Crystal & Space group & Case & Theory & Remark & Result \\
\hline
reaction Co(Me-amd)2(g) + 7/4 SiH(CH3)3(g) → Co(s) + 7/4 Si(CH3)3(N(C(CH3)(NCH3))(CH3))(g) + 1/4 N2(g) + CH4(g) & - & Me-amd: N,N'-dimethylacetamidinate & optB88-vdW//rev-vdW-DF2 & this method missed its lab check, putting depositions too far uphill & electronic reaction energy ΔE$_{r}$ -2.73 eV; reaction free energy at 200 °C with each gas at 1 bar -2.60 eV; reaction free energy at 300 °C with each gas at 1 bar -2.60 eV; reaction free energy at 400 °C with each gas at 1 bar -2.60 eV \\
reaction HCOOH* → HCO* + OH* on Ir(211) precovered with 1.6 (EtCp) per nm² & - & slab area 1.82 × 10⁻¹⁴ cm² per cell & rev-vdW-DF2 & - & C–O distance in the transition state, breaking bond 2.31 Å; magnitude of the imaginary frequency at the transition state in the rigid-slab approximation 39 1/cm; transition-state net Bader charge of the adsorbate -0.69 e; ZPVE correction to the forward barrier height -0.07 eV \\
La$_{2}$Si$_{2}$O$_{7}$ in non-crystalline form & - & one H2 molecule, site of lowest insertion energy in one supercell, nearest atom of the unperturbed glass 2.39 Å from its center, tightest contact H–O 2.21 Å & r²SCAN on r²SCAN+rVV10 geometries & not checked against measurements; a learned potential made the glass & solution energy (relative to the free gas, negative if bound) 0.20 eV \\
amorphous Ga-Zn oxide (Ga:Zn = 1:1) & - & Ga atom (with a share of the trapped electrons; neighbours O at 1.87, 1.92 and 1.93 Å; nearest metal Ga at 2.64 Å; 1.58 Å from the defect) at an O vacancy (charge 0; the missing O was bonded to 3 Ga; nearest metals Ga at 1.6 Å, Ga at 1.7 Å, Ga at 2.4 Å, Zn at 3.0 Å and Zn at 3.4 Å) & LAK ΔSCF on r²SCAN geometries & not checked against measurements; a learned potential made the glass & Ga 2p binding energy relative to the average for gallium in the defect-free film -0.19 eV \\
N_O defect near the interface between amorphous Al$_{2}$O$_{3}$ and the amorphous InGa$_{3}$Zn$_{2}$O$_{8}$ beneath it & - & distance to interface 1 = 1.2 Å, in a-Al$_{2}$O$_{3}$, nearest neighbors 2 × Al, 1 × Ga & HSE & one site in one model; a metastable level; includes a wider rearrangement of the stack; not converged with the cell's size; an unsure charge correction; this method missed its lab check & thermodynamic transition level ε(+4/+3) relative to the valence band maximum of amorphous InGa$_{3}$Zn$_{2}$O$_{8}$ 1.89 eV; E$_{CBM}$(a-InGa$_{3}$Zn$_{2}$O$_{8}$) − ε(+4/+3) 0.97 eV; thermodynamic transition level ε(+4/+3) relative to the valence band maximum of amorphous Al$_{2}$O$_{3}$ 1.61 eV; E$_{CBM}$(a-Al$_{2}$O$_{3}$) − ε(+4/+3) 3.83 eV \\
TiBr$_{4}$ on Al-terminated Al$_{3}$Ti(110) with a preadsorbed CH$_{3}$ density of 7.1 × 10¹⁴ cm⁻² & - & slab area 1.4 × 10⁻¹⁴ cm² per cell & rev-vdW-DF2 & this method missed its lab check on clean surfaces; an adsorbed state may be short-lived; the layer has a lower arrangement that the search missed; the search may have missed a lower arrangement of the layer; the layer is metastable & adsorption energy (negative values indicate binding) -0.42 eV \\
β-Ga2O3 & C2/m & Re on Ga's site, charge +3, spin 1/2, on the Ga site with 6 O at a mean 2.00 Å, about Cs symmetry, nucleus: Ga with 4 O at 1.80 to 1.99 Å, 3.44 Å from the atom with the most spin & DD-PBE0 on HSE06 geometries & - & ⁶⁹Ga quadrupolar coupling constant C$_{Q}$ 52.0 MHz; Voronoi atomic spin population ρ 0.000 electrons \\
zinc-blende AlAs & F-43m & Be on Al's site next to Be on Al's site, in its lowest form at each charge & HSE & the pair may not be bound; a charge isn't stable at this strain; not checked against measurements & ε(-1/-2) − E$_{VBM}$ at +2% (001) biaxial strain, lowest-energy orientation 0.339 eV \\
clean Au(111) & - & ordered monolayer of the alcohol C4H10O (R-OH → RO* + ½ H2, R = butyl) & optB88-vdW on rev-vdW-DF2 geometries & not checked against measurements; without the herringbone reconstruction; a small difference, which magnifies errors & differential reaction energy per molecule from 3.92 to 4.58 molecules/nm² (negative = favorable) 0.1 eV; differential reaction energy per molecule from 4.58 to 5.49 molecules/nm² (negative = favorable) 0.7 eV \\
aqueous [Zr(C$_{5}$H$_{7}$O$_{2}$)$_{2}$(H$_{2}$O)$_{4}$]²⁺ ion & - & square antiprismatic, singlet, ligand bound by 4 carbonyl O; ligand, in any protonation state: acetylacetonate & B3LYP-D4/C-PCM with no outer waters & - & O–H distance for the bond involving the most positive hydrogen atom 0.972 Å; zero-point energy correction 847.7 kJ mol⁻¹; ligancy of Zr 8 \\
C interstitial near the nitrided SiO$_{2}$/4H-SiC interface on the polar faces & - & 1.2 Å into the amorphous SiO2 from interface 1, the Si face, (0001), of 4H-SiC against nitrided SiO2, bonded to 1 C + 1 H at charge +2, bonded to 1 C + 1 H + 2 Si at charge -2 & TASK & one site in one model; the defect moves or rebonds away from this site; not converged with the cell's size; the same calculation in HSE06 missed its lab check & +2/+1 trap level above the valence band edge of 4H-SiC 0.48 eV \\
TaB2 & P6/mmm & Cl migration by the interstitial mechanism, in the fastest direction, nearly isotropic, under 1 bar each of HCl and H2, as if the solution stayed dilute and no compound formed & PBEsol + harmonic transition-state theory on rescaled r²SCAN geometries and vibrations & not checked against measurements; the real crystal is probably full of vacancies, unlike this ideal one; the small cell strains the interstitial, raising its energy; the small cell strains the saddle, raising its energy & log₁₀ of the permeability Φ (atoms m⁻¹ s⁻¹) at 100 °C -156.0; log₁₀ of the permeability Φ (atoms m⁻¹ s⁻¹) at 400 °C -79.1; log₁₀ of the permeability Φ (atoms m⁻¹ s⁻¹) at 800 °C -43.4 \\
tetragonal titanium nitride Ti$_{2}$N & P4$_{2}$/mnm, no. 136 & P trapped at a vacancy of N, N vacancy creation plus P insertion beside 6 Ti, chemical potentials set by P2 gas and pure nitrogen & r²SCAN+rVV10 on rescaled r²SCAN geometries & not checked against measurements & solution energy without ZPE correction 2.22 eV; ZPE-corrected solution energy (ZPE from r2SCAN) 2.28 eV \\
a bilayer of ZrSSe (S-Zr-Se from the bottom) on SnSe2 in AbC BcA stacking & - & sites lettered from the bottom, anions in capitals, strained to a common lattice & DFT-LDA & not checked against measurements & relative stacking energy (AbC AbC taken as zero) 26.16 meV per unit cell; vertical separation between the closest atomic planes of neighboring layers 2.955 Å; electrostatic potential of the top vacuum region relative to the bottom one -16.1 mV; interlayer shear frequency ω$_{S}$ in the rigid-layer model 9.7 1/cm; rigid-layer breathing mode frequency 30.5 1/cm \\
cubic Sc2O3 & Ia-3 & interstitial N & HSE & a lower state may be missing; this method missed its lab check on levels & FWHM at 300 K of the luminescence from hole capture by a centre of charge -1 0.86 eV \\
monoclinic HfO$_{2}$ & P2$_{1}$/c, no. 14 & W-for-Hf substitution paired with a missing O atom, charge -1, spin 3/2, on the O site with 3 Hf at a mean 2.08 Å, about C1 symmetry, nucleus: O with 2 Hf at 2.03 to 2.13 Å and 1 W at 2.07 Å, 2.07 Å from the atom with the most spin & DD-PBE0 on HSE06 geometries & - & ¹⁷O hyperfine coupling (A$_{xx}$ + A$_{yy}$ + A$_{zz}$)/3 1.30 MHz; ¹⁷O dipolar hyperfine coupling T (A∥ = a$_{iso}$ + 2T) 2.17 MHz; ¹⁷O C$_{Q}$ -2.28 MHz; Voronoi atomic spin population ρ 0.124 electrons \\